DFT results

Sn2Ge7Si3 (Cm), Al substituting for Sn (next to 3 Ge and 1 Si), 1 in 6
functional: MACE-MPA-0 (machine-learned potential)
substitution energy: -0.09 eV

PbCuYS$_{3}$ (Pnma, orthorhombic), antimony incorporated on the lead sublattice, substituted fraction x = 1/8
functional: HSE
remark: doubtful: the cells may differ in a second way, such as a distortion that only some of them made, so their differences needn't come from the stated change
substitution energy: 1.93 eV

Pt$_{5}$Ta$_{4}$Ge$_{5}$ (P1, triclinic), silicon incorporated on the germanium sublattice (9-fold site), substituted fraction x = 1/10
functional: optB86b-vdW
remark: doubtful: it includes the strain energy of another functional's geometry
substitution energy: -0.17 eV

AlIn$_{6}$P$_{6}$As (P1, triclinic), selenium incorporated on the phosphorus sublattice (site 4 of 6), substituted fraction x = 1/12
functional: SevenNet-l3i5 (machine-learned potential)
substitution energy: -0.44 eV

ilmenite-type VCuO$_{3}$ (R$\bar{3}$, rhombohedral), yttrium incorporated on the vanadium sublattice, substituted fraction x = 1/8
functional: r2SCAN+D3(BJ)
substitution energy: -1.20 eV

hexagonal gallium(II) telluride (P6$_{3}$/mmc, hexagonal), sodium incorporated on the tellurium sublattice, substituted fraction x = 1/16
functional: r2SCAN+D3(BJ)
substitution energy: 1.68 eV

NiHfSi$_{2}$ (P4/nmm, tetragonal), cobalt incorporated on the nickel sublattice, substituted fraction x = 1/8
functional: GGA-PBEsol
substitution energy: 0.03 eV

Al$_{5}$NAs$_{3}$Sb (P1, triclinic), bismuth incorporated on the antimony sublattice, substituted fraction x = 1/4
functional: r²SCAN
remark: doubtful: it includes the strain energy of another functional's geometry
substitution energy: 0.69 eV

Fe$_{3}$Ge (Fm$\bar{3}$m, cubic), manganese incorporated on the germanium sublattice, substituted fraction x = 1/8
functional: r2SCAN+rVV10
substitution energy: 0.20 eV

ilmenite-type ZnSnO3 (R-3), Sc substituting for Zn, 1 in 8
functional: GGA-PBEsol
substitution energy: -4.42 eV

Al$_{4}$Ni$_{2}$CoRu (P4/mmm, tetragonal), iridium incorporated on the ruthenium sublattice, substituted fraction x = 1/4
functional: SevenNet-0 (machine-learned potential)
substitution energy: -0.34 eV

SrMg2Ag9 (C2/m), Cd substituting for Ag (site 1 of 3), 1 in 27
functional: GGA-PBEsol
substitution energy: -0.11 eV

InPd$_{9}$Nb$_{2}$ (P4/mmm, tetragonal), platinum incorporated on the palladium sublattice (site 4 of 4), substituted fraction x = 1/18
functional: PET-OMat-S (machine-learned potential)
substitution energy: -0.24 eV

SnCa$_{3}$F$_{2}$ (Cmcm, orthorhombic), silver incorporated on the calcium sublattice (4-fold site), substituted fraction x = 1/12
functional: GAM
remark: doubtful: it includes the strain energy of another functional's geometry
substitution energy: 2.07 eV

NaAlI$_{4}$ (sodium aluminum iodide) (I$\bar{4}$, tetragonal), gallium incorporated on the aluminum sublattice, substituted fraction x = 1/8
functional: r2SCAN+D3(BJ)
remark: doubtful: it relaxed to a cell whose proportions differ from the given one's by over 8%
substitution energy: 0.81 eV

Cd$_{2}$Pb$_{3}$S$_{5}$ (C2/m, monoclinic), indium incorporated on the lead sublattice (site 1 of 2), substituted fraction x = 1/9
functional: HSE
remark: doubtful: it includes the strain energy of another functional's geometry
substitution energy: 0.64 eV

HfY$_{2}$MgO$_{6}$ (P2$_{1}$/c, monoclinic), nitrogen incorporated on the oxygen sublattice (site 3 of 3), substituted fraction x = 1/24
functional: r2SCAN+D3(BJ)-ATM
remark: doubtful: it includes the strain energy of another functional's geometry
substitution energy: 5.64 eV

In$_{4}$Te$_{2}$SeS (R3m, rhombohedral), arsenic incorporated on the tellurium sublattice (site 1 of 2), substituted fraction x = 1/8
functional: optPBE-vdW
substitution energy: 1.03 eV

full-Heusler Co$_{2}$MnGe, yttrium incorporated on the manganese sublattice, substituted fraction x = 1/8
functional: r2SCAN+rVV10
substitution energy: 1.34 eV

fluorite-type PtSn2 (Fm-3m), Cr substituting for Pt, 1 in 8
functional: SevenNet-0 (machine-learned potential)
substitution energy: 1.59 eV

Al$_{6}$Co$_{5}$Ru (C2/m, monoclinic), nickel incorporated on the cobalt sublattice (site 1 of 3), substituted fraction x = 1/15
functional: HSE
substitution energy: -0.40 eV

SnGa$_{2}$Y$_{5}$ (Fmmm, orthorhombic), indium incorporated on the tin sublattice, substituted fraction x = 1/4
functional: r²SCAN
substitution energy: 0.72 eV

Ag$_{3}$RhCa$_{4}$ (R$\bar{3}$m, rhombohedral), palladium incorporated on the rhodium sublattice, substituted fraction x = 1/4
functional: HSE
remark: doubtful: it includes the strain energy of another functional's geometry
substitution energy: -0.73 eV

Al$_{2}$ZnY$_{8}$ (P$\bar{1}$, triclinic), lanthanum incorporated on the yttrium sublattice (next to 2 Al, 10 Y and 1 Zn), substituted fraction x = 1/24
functional: HSE
remark: doubtful: it includes the strain energy of another functional's geometry
substitution energy: 0.07 eV